Calculated properties

* hexagonal Ti3GaB8(10-11) surface (space group No. 191): r2SCAN meta-GGA work function Φ 4.3 eV